B3LYP-D4/C-PCM with no outer waters run on B(HO2)(OH)3⁻ (aq), tetrahedral, singlet, ligand bound by 1 O, protonated at O; ligand, in any protonation state: peroxide finished: B-O(ligand) coordination bond length = 1.526 Å, length of the shortest B–OH bond = 1.458 Å, length of the longest boron–hydroxide bond = 1.465 Å